compound	symmetry	functional	net moment [μB/atom]
Ag4Al8Cu4OTe15	P1	HSEsol	0.00